Crystal	Case	Theory	Remark	Result
6-atom In nucleus on an Ag(111) substrate	energetically best mounded or standing shape	r²SCAN+rVV10	-	smallest In-In separation within the cluster 2.99 Å; d_min(Ag_surf) 2.79 Å; sum of the Bader charges of the cluster atoms 1.03 e; Hirshfeld-partitioned net spin moment on the supported cluster 0.0 Bohr magnetons; binding energy of the cluster to the surface, relative to the free cluster in the same frozen geometry (positive if bound) 7.47 eV
a 5-atom In cluster on Pt(111)	lowest heaped or upright form	r²SCAN+rVV10	the program warned about an electronic state; the heaped form may be barely stable, or a saddle	smallest In-In separation within the cluster 3.10 Å; d_min(Pt_surf) 2.61 Å; sum of the Bader charges of the cluster atoms 2.29 e; Hirshfeld-partitioned net spin moment on the supported cluster 0.0 Bohr magnetons; binding energy of the cluster to the surface, relative to the free cluster in the same frozen geometry (positive if bound) 12.20 eV